First-principles data

intermetallic HfTaNb (I4mm) | LDA (VWN) | N(E) within ~0.2 eV of EF 1.382 states/eV per atom | mean carrier speed at the Fermi energy 3.608 10⁵ m/s